DFT results

[r²SCAN] HfFe2Si2 in Pbcm: calculated band gap = 0.00 eV
[r2SCAN+rVV10] Ni4AlPSe4 in R-3m: formation enthalpy = -0.44 eV/atom
[r2SCAN+U] MgNiZrO4 in P2 (remark: the magnetic order is undecided): magnetization M = 0.06 μB per atom
[r2SCAN+rVV10] MoCoPd3P5 in P4/nmm: density ρ = 7.20 g/cm3, energy above the convex hull of competing phases = 366 meV/atom, atomization energy per atom = 4.40 eV/atom, Fermi-level density of states = 0.43 per eV per atom